Simulation summary

According to PET-OMAD-S (machine-learned potential), an isolated sheet of VMoSe4 in Pm (1 ML) (remark: doubtful: it includes the strain energy of another functional's geometry) has a ΔHf of -0.72 eV atom⁻¹.
According to optB88-vdW, a (001)-oriented Sr3SeTe2 surface in Immm (20.6 Å thick layer) (remark: doubtful: it includes the strain energy of another functional's geometry) has an E_surf of 0.75 J/m².
At the PET-OMat-S (machine-learned potential) level, Sn2Pd4Ca in I4/mcm shows a ΔHf of -0.66 eV atom⁻¹.
According to HSE06, a N dopant on an O site (site 2 of 3) in MnSr2Ge2O7 melilite (substituted fraction x = 1/28) has a total magnetic moment per cell of 19 μB and a largest on-site spin moment of 4.241 μB.
At the TM level, the (11-20) surface of BaSrTe2 in R3m (4.7 Å film) shows an electron affinity (EA) of 2.30 eV.
At the HSE06 level, a Bi dopant on a Sn site (site 3 of 3) in Sn7Ru5 in I4mm (4.76% Bi doping) (remark: doubtful: the average over energy may be far from the value at the Fermi level itself, and can even change the other way) shows a DOS near EF (about ±0.4 eV) of 0.505 states/eV per atom.
According to r²SCAN, Mg2B in P-3m1 has a lattice parameter along the a axis of 3.138 Å, a c of 11.08 Å, a ρ of 2.087 g/cm³, a ⟨dNN⟩ of 2.462 Å and an average bond length from B to its 3 closest atoms of 1.812 Å.
According to r²SCAN, V2NbB6 in R-3m has a DOS near EF (about ±0.4 eV) of 0.419 states/eV per atom and an energy relative to the composition-weighted average of VB2 and NbB2 in their P6/mmm forms of 35.66 meV per atom.